DFT results

ScNbAl4 (space group F-43m)
functional: r²SCAN
heat of formation: -0.48 eV atom⁻¹

RhPt5 (space group C2/m)
functional: HSE
mean atomic volume: 14.9 Å3/atom

Na3SrCa2AsSb2 (space group Amm2)
functional: GGA-PBEsol
compression modulus: 35 GPa

Na3As (space group P63/mmc), on the lattice of Na3Sb
functional: GGA-PBEsol
average nearest-neighbour interatomic distance: 3.077 angstrom
avg. NN distance at the As site (11 neighbors): 3.288 angstrom

SnMoS4 (space group Cm)
functional: r2SCAN+rVV10+SOC
mean atomic volume: 20.5 Å3/atom

BaZnGa2Al (space group I-4m2), +2% uniaxial deformation along [001]
functional: LDA
mean atomic volume: 21.0 Å3/atom

Ni3RhZr8 (space group P422)
functional: SevenNet-l3i5 (machine-learned potential)
mean atomic volume: 19.0 Å3/atom

K2ZrBr5I (space group I4mm)
functional: HSE
heat of formation: -1.74 eV atom⁻¹